DFT results

## TlC$_6$OF$_5$ in P-1, electrons as charge carriers
HSE06 + spin-orbit coupling results
thermopower at 900 K for a doping level of 1e+18 cm⁻³: -595 uV/K
thermopower at 900 K for a doping level of 1e+19 cm⁻³: -397 uV/K
thermopower at 900 K for a doping level of 1e+20 cm⁻³: -208 uV/K
thermopower at 900 K for a doping level of 1e+21 cm⁻³: -71 uV/K